Computed values

SiGe, Zr migration by the interstitial mechanism, ordered zinc-blende, charge +1, unpaired electrons: 3 | r²SCAN (remark: If the spin changes on the way, to 1 unpaired electrons, the barrier in r2SCAN could be as low as 1.99 eV; If the spin changes on the way, to 1 unpaired electrons, the barrier in HSE06 could be as low as 2.05 eV) | migration barrier (in all three dimensions): 2.36 eV
cubic SmTl in Pm-3m, (111) face, half a layer of Tl termination above Sm | r²SCAN | surface energy: 0.9 J/m²
hexagonal LaTiGe3 in P63/mmc, (10-11) face, half a layer of Ge termination above Ti and, on the other side, half a layer of Ge termination above Ge | r²SCAN | mean surface energy: 1.36 J/m² | mean tensile surface stress averaged over directions: 1.1 N/m
gallium mononitride (GaN), Fe_Ga–O_N pair | HSE | binding energy (positive if they attract) (Fermi level at the valence band's top): 0.09 eV | binding energy (positive if they attract) (Fermi level at mid-gap): 0.09 eV | binding energy (positive if they attract) (Fermi level at the conduction band's bottom): 0.91 eV | binding energy (positive if they attract) (between neutral defects): 1.35 eV